First-principles data

At the DFT-PBEsol level, the band of the antisymmetric Ge-Si stretch of SiH2 bonded to two Ge (one mode per cell) at the reacting site after the step SiH2(g) → SiH2* (at the two atoms of one dimer (bare Ge and bare Ge)) on pristine Si(001)(2×1) (simulation cell of 2.4 nm²) (remark: the product may have lower forms) shows a mean length of the stretching bonds of 2.356 Å. According to DFT-PBEsol, the band of the O-H stretch of weakly hydrogen-bonded OH bonded to Si (2 modes per cell) at the reacting site before the step O-HfCl3* + H2O → O-HfCl2(OH)* + HCl (earlier: HfCl4 binds at O-H and loses Cl as HCl) on α-cristobalite SiO2(101) with 4.9 single silanols per nm² (1.6 nm² cell) has a mean length of the stretching bonds of 0.978 Å. According to rev-vdW-DF2, the band of the Si-N stretch of NH2 bonded to Si (mixed with the motion of the slab's own bonds; one mode per cell) at the reacting site before the step Mo(CO)6 → Mo(CO)5* + CO on β-Si3N4(0001) with 6.0 NH2 and 6.0 NH per nm² (1.5 nm² cell) has a mean length of the stretching bonds of 1.741 Å.